First-principles data

* Co2PtAl3 in P4/mmm: PBEsol energy of formation -0.7 eV per atom
* K2O in P42/mnm: PBEsol energy of formation -1.0 eV per atom [observed: K2O (Fm-3m): formation enthalpy -1.24 eV/atom (298 K)]
* Ti2MnIn in P4/mmm: LDA energy of formation -0.3 eV per atom
* C12H32N2Se9 in C2: rVV10 energy of formation -0.1 eV per atom
* AlGaWO6 in P-31c: HSE06 (remark: doubtful: it includes the strain energy of another functional's geometry) energy of formation -2.2 eV per atom
* PtAgIr6 in P4/mmm: HSE06 energy of formation 0.3 eV per atom
* Ge3S4Te2 in P-3m1: optB88-vdW (remark: doubtful: it includes the strain energy of another functional's geometry) energy of formation -0.2 eV per atom
* Mg4AuCu2Ga in R-3m: r2SCAN energy of formation -0.2 eV per atom
* SnSi6C3Ge4 in Imm2: PBEsol energy of formation 0.3 eV per atom
* Pd2CoSn in F-43m: RPA@PBEsol (remark: doubtful: it includes the strain energy of another functional's geometry) energy of formation -0.3 eV per atom
* ScTaFeGe2 in C2/m: r2SCAN energy of formation -0.4 eV per atom
* CuCoAl2 in P4/mmm: WC energy of formation -0.4 eV per atom